DFT results

With an optimally tuned hybrid with spin-orbit coupling, we obtain for Tl6SI4 (P4/mnc) (on the r2SCAN+rVV10 structure) a computed direct gap Eg^dir of 2.19 eV. As measured, it has a band gap of 2.04 eV (direct).